Computed values

TaAl in P-6m2 / PET-OMAD-S (machine-learned potential) / C44: 108.0 GPa / ν_VRH: 0.291 / speed of sound (longitudinal, polycrystalline): 5.094 km/s / polycrystalline transverse sound velocity: 2.767 km/s / Debye temperature from elastic constants: 359.4 K
Ga4GeSb2Se in I-42m / SevenNet-0 (machine-learned potential) / C44: 16.51 GPa / ν_VRH: 0.323 / speed of sound (longitudinal, polycrystalline): 3.318 km/s / polycrystalline transverse sound velocity: 1.697 km/s / Debye temperature from elastic constants: 187.9 K
InGa3P3Sb in R3m / PET-OMAD-S (machine-learned potential) / C44: 29.83 GPa / ν_VRH: 0.283 / estimated Vickers hardness (empirical correlation): 5.001 GPa / speed of sound (longitudinal, polycrystalline): 4.786 km/s / polycrystalline transverse sound velocity: 2.632 km/s / Debye temperature from elastic constants: 305.4 K
CsKHgTe in F-43m / GGA-PBEsol / C44: 8.45 GPa / ν_VRH: 0.307 / speed of sound (longitudinal, polycrystalline): 2.131 km/s / polycrystalline transverse sound velocity: 1.124 km/s / Debye temperature from elastic constants: 110.5 K
SnP in I4mm / PET-OMAD-S (machine-learned potential) / C44: 26.60 GPa / ν_VRH: 0.258 / speed of sound (longitudinal, polycrystalline): 4.204 km/s / polycrystalline transverse sound velocity: 2.401 km/s / Debye temperature from elastic constants: 285.1 K
Ce2O2Te in P-3m1 / MACE-MPA-0 (machine-learned potential) / C44: 61.23 GPa / ν_VRH: 0.251 / speed of sound (longitudinal, polycrystalline): 4.497 km/s / polycrystalline transverse sound velocity: 2.592 km/s / Debye temperature from elastic constants: 310.7 K
Fe3InAl2 in P4/mmm / r²SCAN (remark: doubtful) / C44: 82.91 GPa / ν_VRH: 0.242 / speed of sound (longitudinal, polycrystalline): 5.866 km/s / polycrystalline transverse sound velocity: 3.420 km/s / Debye temperature from elastic constants: 472.0 K
Cd2HgZnS4 in P-4m2 / PET-MAD-S 1.6 (machine-learned potential) / C44: 27.45 GPa / ν_VRH: 0.360 / speed of sound (longitudinal, polycrystalline): 4.038 km/s / polycrystalline transverse sound velocity: 1.887 km/s / Debye temperature from elastic constants: 219.3 K